DFT results

Compound; Space group; Theory; Remark; Mixing energy relative to AlN and InN in the F-43m structure [meV per atom]
Al1 In3 N4; P-43m; HSE06; doubtful: it includes the strain energy of another functional's geometry; 39.52
Al1 In1 N2; P-4m2; LDA; -; 52.64